methyl-functionalized amorphous SiO2 (model of SiOCH) with 2.8 Si-CH3/nm² and 1.4 OH/nm², reaction Mo(PhEt)2 → Mo(PhEt)* + PhEt (Mo(PhEt)2 = bis(ethylbenzene)molybdenum), 1.45 nm² supercell, gas pressure 10 Pa
functional: transition-state theory on optB88-vdW//r²SCAN+rVV10
remark: r2SCAN+rVV10 missed its lab check on sticking probabilities; a higher saddle may lie on the way; a lower path may exist; an approximate top, which may be no true saddle; one patch of a glass that a learned potential made; the saddle covers only part of the step; the saddle may be that of another motion; the slab may have a lower form; with estimated vibrations
log10(k/s⁻¹) from the adsorbed state at 250 °C: -8.3

amorphous Al2O3 with 7.2 OH per nm², reaction SiHCl3 → SiHCl2* + Cl*, 1.11 nm² cell, gas at 10 Pa
functional: transition-state theory on rev-vdW-DF2//r²SCAN+rVV10
remark: this method missed its lab check on sticking probabilities; includes a surface proton's move; one patch of a glass that a learned potential made; other bonds change too; the slab has a lower form; with estimated vibrations
log10(k/s⁻¹) from the adsorbed state at 250 °C: 10.5

pristine Cu(111), reaction AlMe2(OiPr) → C5H12AlO* + H* (by C-H scission; AlMe2(OiPr) = isopropoxodimethylaluminium) at a full inhibitor layer of butanethiol (bound by BuSH → C4H9S* + ½ H2; 6.1 per nm²), less one molecule per cell,, 1.48 nm² supercell, gas pressure 10 Pa
functional: transition-state theory on rev-vdW-DF2//r²SCAN+rVV10
remark: not checked against measurements; an unconfirmed saddle; the inhibitors move aside, over an unknown barrier; with estimated vibrations
log10(k/s⁻¹) from the adsorbed state at 250 °C: -0.1

amorphous Si3N4 with 4.3 NH2 and 4.3 NH per nm², reaction N-H* + Mo(MeCp)(CO)2(NO) → N-Mo(CO)2(NO)* + MeCpH (Mo(MeCp)(CO)2(NO) = dicarbonyl(methylcyclopentadienyl)(nitrosyl)molybdenum) at a full inhibitor layer of acetic acid (bound by AcOH + NH2* → C2H3O2* + NH3; 4.3 per nm²), less one molecule per cell,, 1.16 nm² cell, gas at 10 Pa
functional: transition-state theory on HSE06-D3(BJ)//r²SCAN+rVV10
remark: not checked against measurements; its edge-sharing tetrahedra may be unusually reactive; one patch of a glass that a learned potential made; the slab has a lower form; with estimated vibrations
log10(k/s⁻¹) from the adsorbed state at 250 °C: -11.6

amorphous HfO2 with 6.7 OH per nm², reaction Hf(NMe2)4 → HfC8H24N4(H)* (in which the surface's O-H bond parts, with what it took from the surface in brackets; Hf(NMe2)4 = tetrakis(dimethylamido)hafnium) at a full inhibitor layer of pivalic acid (bound by tBuCOOH + OH* → C5H9O2* + H2O; 3.3 per nm²), less one molecule per cell,, 1.19 nm² cell, gas at 10 Pa
functional: transition-state theory on rev-vdW-DF2//r²SCAN+rVV10
remark: not checked against measurements; an unconfirmed saddle; one patch of a glass that a learned potential made; with estimated vibrations
log10(k/s⁻¹) from the adsorbed state at 250 °C: 2.9

pristine Ru(0001), reaction RuO4 → RuO4* (between the inhibitors) at a full inhibitor layer of hexafluoroacetylacetone (enol) (bound by Hhfac → C5HO2F6* + ½ H2; 2.5 per nm²), 1.57 nm² supercell, gas pressure 10 Pa
functional: transition-state theory on optB88-vdW//r²SCAN+rVV10
remark: not checked against measurements; from a constrained structure, not a true saddle; the top may be a constrained point on the way into the layer; with estimated vibrations
log10(k/s⁻¹) from the adsorbed state at 250 °C: 6.5